{"compound": "TiAu2CO", "space_group": "Amm2", "method": "DFT (PBEsol)", "magnetic moment [μ_B/atom]": 0.01}
{"compound": "AlCuIr", "space_group": "C2/m", "method": "PET-MAD-S 1.6 (machine-learned potential)", "wavenumber of the lowest-lying optical phonon at the Brillouin zone centre (negative if imaginary) [cm⁻¹]": 15.02}
{"compound": "B2 ZrRh", "system": "lattice parameters set to CuZr values", "method": "DFT (PBEsol)", "average DOS within approximately ±0.2 eV of the Fermi level [states/eV per atom]": 0.905, "average Fermi velocity [10⁵ m/s]": 5.746}
{"compound": "tetragonal YLiO2", "method": "HSE06@PBE", "calculated Eg (direct) [eV]": 6.080}